Calculated properties

HSE predicts that a neutral Ru interstitial in Ru5Al6 [C2/m] (33-atom cell) has a density of states within about 0.4 eV of the Fermi level of 0.510 states/eV per atom.
HSE gives Ge substituting for Sn (site 2 of 2) in CdSn3Se4 [P4/mmm] (1 in 12) (remark: doubtful: the cells may differ in a second way, such as a distortion that only some of them made, so their differences needn't come from the stated change) a density of states within about 0.4 eV of the Fermi level of 0.025 states/eV per atom.
rev-vdW-DF2 predicts that Mg4Au5Cu [P4/mmm] has a density of states within about 0.4 eV of the Fermi level of 0.265 states/eV per atom.
HSE12 predicts that Pt2PdZn4 [I4/mmm] has a density of states within about 0.4 eV of the Fermi level of 0.188 states/eV per atom.
HISS predicts that SrCa2Zn9 [C2/m] has a density of states within about 0.4 eV of the Fermi level of 0.334 states/eV per atom.
SCAN+rVV10 gives Ti3Nb2Al2C3 [R3m] a density of states within about 0.4 eV of the Fermi level of 0.327 states/eV per atom.
TM gives a Sr-on-W substitution in tungsten diphosphide (WP2) [Cmc2_1] (1-in-12 replacement) a density of states within about 0.4 eV of the Fermi level of 0.262 states/eV per atom.
TM gives TaNb5C3 [R3] (remark: doubtful: the average over energy may be far from the value at the Fermi level itself, and can even change the other way) a density of states within about 0.4 eV of the Fermi level of 0.437 states/eV per atom.